Within rev-vdW-DF2, Tl3BiO3 [P31m] is found to have a D_calc of 7.83 g/cm^3 and an energy above the convex hull of competing phases of 143 meV per atom.

monoclinic V2CrNaO6 [No. 15] was studied in PBE, where its magnetic moment equals 0.1 μB/atom.

Within PBE, trigonal Ti8MgH7 [No. 164] is found to have a D_calc of 4.11 g/cm^3, an energy above the convex hull of competing phases of 60 meV per atom, a crystal binding energy relative to isolated atoms of 3.99 eV atom⁻¹ and a density of states at the Fermi level of 0.90 per eV per atom.

zincblende chromium(II) sulfide was studied in r2SCAN, where its formation energy per atom equals -0.7 eV atom⁻¹. In experiments on CrS (phase not stated), the formation enthalpy is -37.2 kcal/mol (298 K).

spinel magnesium scandium sulfide (without spin polarization) was studied in PBE, where its bulk elastic modulus equals 70 GPa.

rhombohedral Ni2Te [No. 166] was studied in LDA, where its formation energy per atom equals -0.1 eV atom⁻¹.

hexagonal RhY6Te2 [No. 189] was studied in PBE, where its mean atomic volume equals 27 A^3/atom.

Within HSE06, orthorhombic Ti2DyNaO6 [No. 44] (remark: 4f levels left out) is found to have a computed bandgap energy of 3.9 eV.